Simulation summary

C4H5N2O3P (P2_1/c) by rVV10 => effective mass of electrons 2.97 mₑ
MgCdZnS3 (magnesium cadmium zinc sulfide) (P6_3mc) by DFT (PBEsol) => effective mass of electrons 0.17 mₑ
HIrS2 (Pmn21) by r²SCAN+D3(BJ) (remark: doubtful) => effective mass of electrons 0.24 mₑ
Bi2Ge2Se5, 2D slab, +0.5% biaxial strain in its plane by mTASK => effective mass of electrons 0.15 mₑ
MgHg4Zn3Te8 (magnesium mercury zinc telluride) (P3m1) by r2SCAN meta-GGA => effective mass of electrons 0.04 mₑ
spinel Ga2O4Zn by GLLB-SC => effective mass of electrons 0.29 mₑ
arsenopyrite-type IrN2, +1% uniaxial strain along [010], other dimensions held by MS1 => effective mass of electrons 1.47 mₑ
S2Sc2Te (Immm) by DFT (PBEsol) => effective mass of electrons 0.49 mₑ
K2LiAlH6 (Fm-3m) by DFT (PBEsol) => effective mass of electrons 0.48 mₑ
NaHg2GaS4 (sodium mercury gallium sulfide) (I-42m) by HSE06 hybrid DFT => effective mass of electrons 0.16 mₑ
C20H8N2S4 (P2_1), at 3 GPa by HSE12 => effective mass of electrons 5.86 mₑ
C7H7ClO4 (P-1), at 1 GPa by mBJ (remark: doubtful) => effective mass of electrons 7.47 mₑ
C6H8N2O2Se (P21/c) by vdW-DF-C09 => effective mass of electrons 1.48 mₑ
double perovskite NiO6Sr2W (I4/m), +2% uniaxial strain along [001] by vdW-DF-cx (remark: doubtful) => effective mass of electrons 0.83 mₑ
CsTiSe2 (C2/c) by HSE06 hybrid DFT (remark: doubtful) => effective mass of electrons 1.62 mₑ
Sc3In2N5 (Immm) by DFT-LDA => effective mass of electrons 0.28 mₑ
LuOSi (R-3m) by LAK (remark: doubtful) => effective mass of electrons 0.29 mₑ
Sc6WO12 (scandium tungsten oxide) (R-3), +2.4% biaxial strain in the (0001) plane, other dimensions held by DFT (PBEsol) (remark: doubtful) => effective mass of electrons 4.45 mₑ
RbFeF6 (rubidium iron fluoride) (R-3), on the lattice of KFeF6 by HSE06 hybrid DFT => effective mass of electrons 3.90 mₑ
BBe2HO3 (R-3c), -1.5% biaxial strain in the (0001) plane by r²SCAN+rVV10 => effective mass of electrons 1.25 mₑ
InLu5N6 (indium lutetium nitride) (C2/m) by r2SCAN meta-GGA => effective mass of electrons 0.28 mₑ
CsIO6Pd (P312) by r2SCAN meta-GGA => effective mass of electrons 2.13 mₑ
La5AgSe8 (lanthanum silver selenide) (I-4) by DFT (PBEsol) => effective mass of electrons 0.66 mₑ
Sb6TeO12 (R-3) by MS2 => effective mass of electrons 1.80 mₑ
hexagonal GaP, +1.12% shear strain between [1-100] and [11-20] by HSE06 hybrid DFT (remark: doubtful) => effective mass of electrons 0.31 mₑ [expt.: GaP (F-43m): electron mass = 0.25 m_e (n-type, cyclotron mass, B along [100], pulsed-field cyclotron resonance)]
MgSe4TeZn4 (Imm2), -1.2% biaxial strain in the (001) plane by DFT (PBEsol) => effective mass of electrons 0.11 mₑ
ScBiO4 (Cmmm), at 2 GPa by r2SCAN meta-GGA => effective mass of electrons 0.26 mₑ
CdSc2O4 (cadmium scandium oxide) (P-42m) by TM => effective mass of electrons 0.46 mₑ
C10H6Cl2N2S2 (P-1), at 2 GPa by r²SCAN+D3(BJ)-ATM => effective mass of electrons 0.81 mₑ
C22H24S2 (P-1), at 1.5 GPa by r²SCAN+rVV10 (remark: doubtful) => effective mass of electrons 4.09 mₑ
AsCs3CuRb2Sb (R3m) by HLE17 => effective mass of electrons 0.24 mₑ
Bi2Ge2Te5, 2D slab by revTPSS => effective mass of electrons 0.10 mₑ